First-principles data

| crystal | system | functional | remark | quadrupole coupling C_Q of ⁶⁷Zn [MHz] | field-gradient asymmetry η |
|---|---|---|---|---|---|
| a-InGaZnO4 (cooling rate 270 K/ps) | Zn atom (neighbours O at 1.90, 1.91, 1.99 and 2.22 Å; nearest metal Zn at 2.68 Å; 2.7 Å from the defect) at an O vacancy (charge +2; the missing O was bonded to 2 Ga and 1 Zn; nearest metals Ga at 2.1 Å, Ga at 2.7 Å, Zn at 2.7 Å, Ga at 3.4 Å and Zn at 3.9 Å) | r2SCAN | such values missed their lab check; a learned potential made the glass | 37.9 | 0.83 |